Within optB88-vdW//rev-vdW-DF2, Ru(CO)4* → Ru(CO)3* + CO* on Ru(0001) precovered with 7.9 O atoms/nm² (1.02 nm² cell) (remark: this method puts whole depositions too far uphill) is found to have a ΔE of reaction with adsorbates at infinite separation of -0.17 eV.

Within scalar-relativistic r2SCAN, a neutral Se atom interacting with a neutral In atom in vacuum (lowest electronic state found, relative to the separate atoms) (remark: not checked against measurements) is found to have an interaction energy at a separation of 1.4 Å of 30.40 eV, an interaction energy at a separation of 1.5 Å of 18.89 eV, an interaction energy at a separation of 1.6 Å of 11.11 eV, an interaction energy at a separation of 1.8 Å of 2.330 eV, an interaction energy at a separation of 2 Å of -1.472 eV and an interaction energy at a separation of 2.2 Å of -2.859 eV.

Within a mean-field microkinetic model on RPBE//rev-vdW-DF2 (worse than guessing on published processes), thermal ALD of RuSi on Ru/Si-terminated CsCl-type RuSi(110) from Ru(Me-amd)2(CO)2, then SiH3CH3 (doses: 10 Pa for 2 s then 100 Pa for 10 s, with 5 s purges, Me-amd: N,N'-dimethylacetamidinate) (remark: this model missed its lab check; growth from the precursor alone may be false; the model has no sink for the precursor's carbon, so any that stays limits growth; no growth of RuSi; that may be false, as this functional puts deposition too far uphill) is found to have a net Ru deposition per ALD cycle at 300 °C of 0.00 atoms/nm², a net Si deposition per ALD cycle at 300 °C of 0.00 atoms/nm², a net Ru deposition per ALD cycle at 400 °C of 0.00 atoms/nm² and a net Si deposition per ALD cycle at 400 °C of 0.00 atoms/nm².

The reaction O-H* + Si2Cl6 → O-Si(SiCl3)Cl2* + HCl (first ligand exchange; SiCl3 = trichlorosilyl) on hydroxylated α-cristobalite SiO2(101) with 4.9 single silanols per nm² (1.63 nm² cell) was studied in transition-state theory on ωB97M-V//r2SCAN+rVV10 (remark: r2SCAN+rVV10 missed its lab check on barriers), where its log10(rate/s⁻¹) per free site from the gas at 1 Torr, 100 °C equals -2.7, its log10(rate/s⁻¹) per free site from the gas at 1 Torr, 200 °C equals -2.3, its log10(rate/s⁻¹) per free site from the gas at 1 Torr, 300 °C equals -2.0, its log10(rate/s⁻¹) per free site from the gas at 1 Torr, 400 °C equals -1.8, its log10 of the rate constant in s⁻¹ from the adsorbed state at 100 °C equals 1.8 and its log10 of the rate constant in s⁻¹ from the adsorbed state at 200 °C equals 3.9.

Within transition-state theory on optB88-vdW//r2SCAN+rVV10, tetrakis(dimethylamido)hafnium adsorbed on a full inhibitor layer of thiophene (bound by thiophene → C4H4S*; 2.7 per nm²), less one molecule per cell, on clean W(110) (1.48 nm² cell, gas at 10 Pa) (remark: not checked against measurements; with estimated vibrations) is found to have a log10 of the equilibrium fractional coverage by the intact molecule at 250 °C, ignoring reactions of -4.8.

The etch step (*Si)2(*SiH)Si(OH) + HF(g) + HF(g) → (*Si)(*SiH)SiF(OH) + *SiH + HF(g) (HF breaking the Si-Si back bond, with a second HF as the proton's relay) on Si(100)-(2×1) slab, one OH plus one H per dimer, every OH on the same row side (1.18 nm² cell) was studied in transition-state theory on RPBE//r2SCAN+rVV10 (remark: r2SCAN+rVV10 missed its lab check on barriers), where its log10 of the rate constant (s⁻¹) from the adsorbed state at 25 °C equals -13.3, its log10 of the rate constant (s⁻¹) from the adsorbed state at 250 °C equals -1.8 and its log10 of the rate constant (s⁻¹) from the adsorbed state at 600 °C equals 4.4.

Within PBEsol + Boltzmann transport with a constant mean free path, YNiAl3 [Pnma] (r2SCAN structure, axes b < a < c) (remark: the same calculation in r2SCAN missed its lab check; a component's sign depends on the scattering that is assumed; so anisotropic that a polycrystal's value can lie far from the mean) is found to have a 295 K ordinary Hall coeff. (low field, B along a, − for electrons, + for holes) of 2.67 ×10⁻¹⁰ m³/C, an ordinary low-field Hall coefficient RH for B ∥ b at 295 K (negative for electrons) of 5.47 ×10⁻¹⁰ m³/C, an ordinary weak-field Hall coefficient at 295 K with the field along the c axis (negative for electron-like carriers) of -0.391 ×10⁻¹⁰ m³/C and a directional mean of the ordinary Hall coefficient for ωcτ ≪ 1 at 295 K (RH < 0 for electrons) of 2.58 ×10⁻¹⁰ m³/C.

Within HSE06 (partly with r2SCAN force constants) + T-matrix and Boltzmann transport, the point defect Mo_B in zinc-blende boron arsenide (charge +1, 2 unpaired electrons, no free-carrier scattering) (remark: the same calculation in r2SCAN missed its lab check on dopants that give free carriers; leaves out scattering by the defect's spin or reorientation; rough, as it's largely extrapolated to long waves; from a small supercell, whose images affect the defect strongly) is found to have a 300 K lattice thermal conductivity at a defect density of 1E21 cm-3 of 34.9 W m-1 K-1.

Within PBEsol, the tetragonal (P42/nmc) phase of Hf0.25Zr0.75O2 doped with Ba on 6.25% of cation sites, with 3.12% of the O sites vacant for charge compensation (stress-free, one quasi-random Zr23Hf7Ba2O62 cell) (remark: not checked against measurements; the tetragonal cell is distorted, and is tetragonal only on average) is found to have a min(apc, bpc, cpc) of 5.103 Å, a middle pseudocubic lattice parameter of 5.160 Å and a longest pseudocubic axis of 5.163 Å.

the gas-phase ligand exchange WH2Cp2 + AlH3 → WH3Cp + AlH2Cp was studied in r2SCAN-D4//ωB97X-D3(BJ) (remark: not checked against measurements; one step's saddle wasn't found in DFT; strong spin-orbit coupling is left out), where its H(TS) − ΣH(isolated starting reactants) at 298 K for step 1 of 2 on the singlet path equals 46.6 kJ mol⁻¹.

Within ωB97M-V without VV10//ωB97X-D3(BJ), gaseous TiCp2Cl (name: chlorobis(cyclopentadienyl)titanium) (remark: not checked against measurements) is found to have an isotropic static electronic polarizability of 21.8 Å³.

Within transition-state theory on r2SCAN+rVV10, the reaction Ru(tmm)(CO)3 → Ru(tmm)(CO)2* + CO (Ru(tmm)(CO)3 = tricarbonyl(trimethylenemethane)ruthenium) at a full inhibitor layer of acetic acid (bound by AcOH + OH* → C2H3O2* + H2O; 3.9 per nm²) on amorphous Ta2O5 with 4.7 OH per nm² (1.27 nm² cell, gas at 10 Pa) (remark: not checked against measurements; an unconfirmed saddle; one patch of a glass that a learned potential made; the reference layer relaxed to a lower form; the separated products may be too high; the slab has a lower form; with estimated vibrations) is found to have a log₁₀ of the net reaction rate per surface site (s⁻¹) at 150 °C, side reactions ignored of -12.2, a log₁₀ of the net reaction rate per surface site (s⁻¹) at 250 °C, side reactions ignored of -9.9 and a log₁₀ of the net reaction rate per surface site (s⁻¹) at 350 °C, side reactions ignored of -8.4.

An Al atom (bonded to 5 O at 1.81 to 1.98 Å; 5.6 Å into the amorphous Al2O3 from the interface) in a stack of a-HfO2-coated a-Al2O3 was studied in r2SCAN ΔSCF on HSE06 geometries (remark: atoms' shifts narrowly missed their lab check; one small model of the interface; the frozen core made Al's shifts 12% off in test molecules), where its Al 2p binding energy shift relative to the average inside the amorphous Al2O3 equals -0.12 eV.

Within HSE06, interstitial H near the interface of amorphous HfO2 on amorphous In3GaZn2O8 (6.3 Å into the amorphous In3GaZn2O8 from interface 1, bonded to 1 O at charge +1, bonded to 2 In at charge -1) (remark: one site in one model; its depth differs with its charge) is found to have a total spin magnetization in charge state -1 of 0.00 μB, a shortest bond length of the H atom, to In, charge state -1 of 1.759 Å and a net atomic charge on the H atom from IAO population analysis, charge state -1 of -0.20 e.

An O atom (neighbours Ga at 1.83 Å (which has 3 O), Zn at 1.88 Å (5 O), In at 2.25 Å (6 O); 2.89 Å from the defect) at an O vacancy (charge +1; the missing O was bonded to 2 Ga and 1 Zn; nearest metals Ga at 1.7 Å, Ga at 1.7 Å, Zn at 2.6 Å, Ga at 3.3 Å and Zn at 3.5 Å) in a-In–Ga–Zn–O with cation ratio In:Ga:Zn = 1:3:2 was studied in HSE06 on r2SCAN geometries (remark: not checked against measurements; a learned potential made the glass; this form is never the stable one in HSE06), where its isotropic ¹⁷O hyperfine constant a_iso equals -31.2 MHz, its ¹⁷O HFC tensor principal value of least magnitude equals -21.5 MHz, its ¹⁷O hyperfine tensor eigenvalue of second-largest magnitude equals -22.2 MHz and its largest-magnitude ¹⁷O A-tensor principal component equals -49.9 MHz.

Within r2SCAN+rVV10 + transition-state theory with a kT/h prefactor, a near-interface Si dangling bond backed by three O, SiO2 on Si0.75Ge0.25(001) strained to Si (3.6 Å into the amorphous SiO2 from interface 2, total charge 0, reaction: Si-Cl + H2O → Si-OH + HCl) (remark: one path at one site in one model; the reactants have a lower arrangement; not checked against measurements) is found to have a lg(kf/s⁻¹), ZPE-corrected, at 125 °C of -1.3 and a lg(kf/s⁻¹), ZPE-corrected, at 400 °C of 4.7.

Within r2SCAN, Si at the coincidence-site interface formed by Ru(0001) and wurtzite-type AlN(000-1) with N termination (one solute atom per 0.76 nm², matched at 4:3 surface cells, rotated by 30°, AlN strained by 0.5% and 0.5%) (remark: this method missed its lab check; an idealized interface, with no sites tried inside the AlN) is found to have a change in ideal work of separation per segregant atom, Rice-Wang thermodynamic model, segregant on the Ru fracture surface (negative if embrittling) of -0.34 eV and a change in the Griffith work of interfacial separation due to the solute (solute on the Ru fracture surface) of -0.07 J/m2.

Within ωB97M-V//ωB97X-D3(BJ), gas-phase elimination of an atomic hydrogen anion from GaH2⁻ to leave GaH (remark: not checked against measurements) is found to have an energy change on dissociation at 0 K of 2.04 eV.

Within transition-state theory with Eckart tunneling on ωB97M-V//ωB97X-D3(BJ), the gas-phase reaction of Ni(CO)3 with HI giving the oxidative-addition product NiHI(CO)3 (remark: this method missed its lab check on rates; one step's saddle wasn't found in DFT; may be far slower at low pressure) is found to have a high-pressure-limit log₁₀(reaction efficiency per collision) at 100 °C of -5.6, a high-pressure-limit log₁₀(reaction efficiency per collision) at 200 °C of -5.2, a high-pressure-limit log₁₀(reaction efficiency per collision) at 300 °C of -5.0 and a high-pressure-limit log₁₀(reaction efficiency per collision) at 400 °C of -4.8.

Within DD-PBE0, interstitial chlorine in low-density amorphous InGaZnO4 (5.53 g/cm³) (at a site where it rests at charge -1 as a chloride ion, with Cl bonded to Zn at 2.28 Å, Zn at 2.63 Å, Fermi level at the conduction band minimum, against ½Cl2) (remark: a learned potential made the glass; not checked against measurements; one site in one model) is found to have a formation energy at charge -1 of -1.45 eV.

Within rev-vdW-DF2, SiH3F adsorbed on Si-terminated tetragonal WSi2(112) is found to have a F–Si bond length in the adsorbate of 1.61 Å and a Si–H bond length in the adsorbate of 1.49 Å.

the gas-phase dissociative ionization e⁻ + Mg(tBu)Cl → MgCl + tBu⁺ + 2 e⁻ was studied in B2GP-PLYP-D3(BJ)//ωB97X-D3(BJ) (remark: not checked against measurements), where its minimum energy thermochemically required for the reaction at 0 K equals 8.71 eV.

Within LAK on r2SCAN geometries, an O atom (bonded to 1 In and 2 Ga; 2.99 Å from the defect) at an O vacancy holding one H (charge +1; as H on metal; the missing O was bonded to 1 In and 2 Ga; nearest metals Ga at 1.9 Å, In at 2.5 Å, Ga at 2.9 Å, Ga at 2.9 Å and Ga at 3.3 Å) in a-In–Ga–Zn–O with cation ratio In:Ga:Zn = 1:4:1 (remark: such values missed their lab check; a learned potential made the glass) is found to have a ¹⁷O QCC (C_Q) of 5.47 MHz.

Within HSE06+D3(BJ), a dangling O bond (O bonded to only one Si) near the amorphous SiO2/single-layer MoS2 interface (0.5 Å into the amorphous SiO2 from interface 1) (remark: one site in one model; a metastable level; includes a wider rearrangement of the stack; not converged with the cell's size; this method missed its lab check) is found to have a thermodynamic charge transition level ε(+1/0) relative to the valence band maximum of monolayer MoS2 of 1.26 eV, a transition level below conduction band of monolayer MoS2 (+1/0) of 0.86 eV, a thermodynamic charge-state transition energy (+1/0) measured from the valence band top of amorphous SiO2 of 3.96 eV, a depth of the (+1/0) defect level below the conduction band edge of amorphous SiO2 of 3.51 eV, a thermodynamic charge transition level ε(0/-1) relative to the valence band maximum of monolayer MoS2 of 0.78 eV and a transition level below conduction band of monolayer MoS2 (0/-1) of 1.34 eV.